Simulation summary

r2SCAN+rVV10//rev-vdW-DF2 predicts that PF* → F* + P* on Si-terminated Mo5Si3(110) (remark: the same calculation in rev-vdW-DF2 missed its lab check) has an activation energy from the adsorbed reactant of 0.23 eV.
DD-RSH-CAM gives a substitutional calcium impurity (CaSi) in c-elemental silicon (remark: a charge may not be stable; not converged with the cell's size; unreliable, as a larger cell changes the relaxation energy greatly) a structural relaxation energy after a defect of charge -1 captures a hole of 0.20 eV and a mean phonon energy of the q → q + 1 hole-capture transition with q = -1 of 28 meV.
DFT-HSE06 gives rhenium on the silicon site (ReSi) in 4H-carborundum (4H polytype, charge +2, spin 1/2, on the quasi-cubic site of Si, about C1 symmetry, nucleus: Si with 4 C at 1.86 to 1.93 Å, 3.11 Å from the atom with the most spin) (remark: the isotropic part lacks core polarization) a ²⁹Si principal hyperfine coupling constant (smallest in magnitude) of -28.1 MHz, an intermediate-magnitude principal value of the ²⁹Si hyperfine tensor of -28.5 MHz and a ²⁹Si principal hyperfine coupling constant of largest magnitude of -36.9 MHz.
HSE06 on r2SCAN+rVV10 geometries predicts that Zn0.67Mg0.33O (wurtzite, [V_O] = 4.17% of O sites, uncompensated) (stress-free, one quasi-random Zn32Mg16O46 cell) (remark: this method missed its lab check) has a calculated electronic band gap (counting any defect levels) of 3.21 eV.
LAK on r2SCAN geometries gives a Ga atom (bonded to 4 O; 3.49 Å from the defect) at an O vacancy (charge +2; the missing O was bonded to 1 Ga and 3 Zn; nearest metals Zn at 2.3 Å, Zn at 2.5 Å, Zn at 2.6 Å, Ga at 2.8 Å and Zn at 3.2 Å) in amorphous In-Ga-Zn-O (In:Ga:Zn = 1:3:6) (remark: such values missed their lab check; a learned potential made the glass; includes a lasting rearrangement of the glass) a ⁷¹Ga quadrupolar coupling constant C_Q of 19.7 MHz.
r2SCAN+rVV10 predicts that a single Au adatom at an A step (with a square microfacet) of Zn(0001) has a ΔE(terrace → step foot) of -1.079 eV.
DFT-r2SCAN gives an oxygen vacancy defect adjacent to carbon on the oxygen site (VO–CO) in α-quartz silicon(IV) oxide (net spin 2 μB at charge 0 and 1 μB at charge -1) (remark: the spin is unsure; a lower electronic state was found; from an extrapolated curve; such barriers missed their lab check, and real ones can be far lower) a classical electron capture barrier at charge 0 from the configuration coordinate diagram of 0.79 eV and a hole capture barrier E_b (classical, CCD, initial charge state q = -1) of 1.45 eV.
DFT-HSE06 gives V_N + H near the Si3N4/Si(001) interface (2.1 Å into the amorphous Si3N4 from interface 1) (remark: one site in one model; the defect moves or rebonds away from this site; this method missed its lab check) an isotropic Si-29 hyperfine coupling constant of the atom with the largest spin density, charge state -1 of -938.9 MHz.
DFT-HSE06 gives Sn on Zr's site in monoclinic ZrO2 (P21/c) (net spin 1 μB at charge +1 and 0 μB at charge 0) (remark: such energies were too low in their lab check) a photon energy of vertical emission on electron capture at charge +1, if radiative of 3.78 eV.
LAK on r2SCAN geometries gives an O atom (bonded to 1 In and 2 Ga; 3.85 Å from the defect) at an O vacancy holding one H (charge -1; as H on metal; the missing O was bonded to 1 In and 2 Ga; nearest metals In at 1.8 Å, Ga at 1.8 Å, Ga at 2.4 Å, Ga at 3.2 Å and Ga at 3.3 Å) in amorphous In-Ga-Zn-O (In:Ga:Zn = 1:4:1) (remark: such values missed their lab check; a learned potential made the glass; metals trap two of the electrons, and in HSE06 such forms are almost never as stable as charge +1) a nuclear quadrupole coupling constant C_Q of ¹⁷O of 4.74 MHz.
HSE06 on r2SCAN geometries predicts that an isolated Ca atom dissolved interstitially in an amorphous Si-rich SiN:H dielectric (H atomic fraction 13%) (Fermi level at mid-gap) (remark: not checked against measurements; the glass is a bond-switching model; no lower charge was tried) has an energetically favoured charge state of 0.00 e.
LAK on r2SCAN geometries predicts that an O atom (bonded to 1 In and 3 Zn; 2.93 Å from the defect) at an O vacancy (charge +2; the missing O was bonded to 1 In and 3 Zn; nearest metals Zn at 2.4 Å, In at 2.4 Å, Zn at 2.5 Å, Zn at 2.7 Å and Zn at 2.9 Å) in amorphous InZnO_x (In/Zn = 1/3) (remark: such values missed their lab check; a learned potential made the glass) has a nuclear quadrupole coupling constant C_Q of ¹⁷O of -2.91 MHz.
DD-RSH-CAM gives interstitial As in Zn4SeS3 (P-43m) (an ordered alloy) (remark: a lower state may be missing; the guest may have taken a host atom's site; this method missed its lab check) a trap level E_t − E_v (3+/+) of 1.06 eV and a trap depth E_c − E_t (3+/+) of 2.65 eV.
r2SCAN+rVV10 predicts that a 3-atom Mg cluster on bare monoclinic HfO2(-111) (lowest flat-lying form) has a shortest Mg-Mg distance in the cluster of 2.82 angstrom, a shortest adsorbate–O(surface) distance of 1.95 angstrom, a net Bader charge of the cluster of 1.89 e, a μ_spin(cluster), Hirshfeld of 0.0 μ_B and an E_adh (vs. isolated cluster at its as-adsorbed geometry, positive if bound) of 3.62 eV.
LAK on r2SCAN geometries predicts that an O atom (bonded to 3 In and 1 Ga; to 4 In without the defect; 3.84 Å from the defect) at an O vacancy with one H 2.5 Å away (charge -1; as H on metal; the missing O was bonded to 4 In; the metals nearest to the vacant site are In at 1.9 Å, In at 2.0 Å, In at 2.5 Å, In at 2.7 Å and Ga at 3.6 Å) in amorphous InGaZnO4 of low density (5.53 g/cm³) (remark: such values missed their lab check; a learned potential made the glass; metals trap two of the electrons, and in HSE06 such forms are almost never as stable as charge +1; includes a lasting rearrangement of the glass) has a nuclear quadrupole coupling constant C_Q of ¹⁷O of 2.15 MHz.
r2SCAN on HSE06 geometries gives iron on the germanium site (FeGe) in argutite (germanium(IV) oxide) (charge +1, spin 3/2, about D2h symmetry, nucleus: Ge with 6 O at 1.86 to 1.90 Å, 2.89 Å from the atom with the most spin, mean of 2 alike) a germanium-73 quadrupole coupling constant (QCC) of 13.0 MHz and a spin-up minus spin-down electron count in the atom's Voronoi cell of 0.007 electrons.
rev-vdW-DF2 gives Rh(C2H4)2(acac) on Rh(111) with 10.2 H atoms nm⁻² preadsorbed (1.57 nm² cell, acac: acetylacetonate) a net charge of the adsorbed species by Bader analysis of -0.31 e, a ΔΦ_ads of -1.02 eV and an upper end of the adsorbate's harmonic vibrational spectrum of 3111 1/cm.
HSE06 on r2SCAN geometries predicts that an In atom (bonded to 6 O at 2.11 to 2.43 Å) in amorphous In-Ga-Zn-O (In:Ga:Zn = 2:1:1) (defect-free, quenched sample 8) (remark: such values missed their lab check, which had only other elements; a learned potential made the glass) has a ¹¹⁵In quadrupolar coupling constant C_Q of -279 MHz.
RPBE//r2SCAN+rVV10 predicts that the reaction GaCl2* → GaCl* + Cl* (decomposition of an adsorbed fragment; the group's Cl moves to a surface N atom that is two bonds from its site, and its Ga atom bonds to a surface Ga atom that is three or more bonds from its site) at two bonded surface atoms (Ga-H and N-GaCl2) on otherwise clean GaN(10-10) (1.32 nm² cell) (remark: not checked against measurements; the surface rearranged as it relaxed) has an energy change of the reaction of 2.18 eV and a reaction energy to the product at the most stable site found of -0.15 eV.
r2SCAN+rVV10 predicts that a free-standing (-111) film of 6 cation layers cut from monoclinic (P21/c) Hf0.5Zr0.5O2 (Hf and Zr in alternate planes, bare, doped with 1 La for Hf and 1 interstitial H per 44 Å² cell, dopants in the middle layers) (remark: not checked against measurements) has a mean change on doping in the bond vectors of cation layer 1, counted from the surface, mean of both faces of 0.02 angstrom, a mean change on doping in the bond vectors of cation layer 2, counted from the surface, mean of both faces of 0.05 angstrom and a mean change on doping in the bond vectors of cation layer 3, counted from the surface, mean of both faces of 0.19 angstrom.
PBEsol ΔSCF on r2SCAN+rVV10 geometries gives a C atom (in C5HF6O2; bonded to 3 F and C; one of 2 alike) of reacted hexafluoroacetylacetone (enol) (split into C5HF6O2 (on Ti) and H (on O)) on clean rutile TiO2(110) (coverage 0.87 per nm²) (remark: not checked against measurements; other products may be lower) a ΔBE(C 1s) relative to the C bonded to 3 F and C in gaseous hfacH, average of 2 such atoms of -1.09 eV.
r2SCAN+rVV10 gives the etch reaction ScF3(s) + 2 PEt3(g) → ScF3(PEt3)2(g) of ScF3 (bulk) (Pm-3m) an overall reaction energy per atom removed of 1.36 eV.
ωB97M-V/SMD//B3LYP-D4 gives the second transition state in the aqueous cleavage of the Si-O bond of Si(OSiH3)(OH)2-OSiH3 (a cluster model of SiO2) by F⁻ (no further explicit waters, etchant at 1 mol/L, associative path; at this point: Si-O breaks) a WBI(Si–O_leaving) of 0.15, an intrinsic atomic orbital (IAO) charge on the Si center of 1.97 e and a leaving-oxygen IAO charge of -1.11 e.
r2SCAN-D4/SMD//B3LYP-D4 with no outer waters predicts that the 2-electron, 2-H⁺ reduction of [GeF2(OH)2(H2O)2] to [GeF2(H2O)] in water with release of 3 H2O (remark: the same calculation in ωB97M-V/SMD missed its lab check; the method's mean absolute error on like measurements is 0.26 V) has a standard redox potential (vs. SHE) of -0.11 V.